atomic O on O-precovered Ru(10-15) (11.8 O/nm²) (lateral cell area: 1.35 nm²) was studied in rev-vdW-DF2 (remark: the layer rearranges into a higher form than its reference, and a lower one may exist; the search may have missed a lower arrangement of the layer), where its net atoms-in-molecules (AIM) charge of the adsorbate equals -0.73 e, its ΔΦ_ads equals 0.18 eV and its highest unscaled harmonic adsorbate frequency ω_max equals 573 1/cm.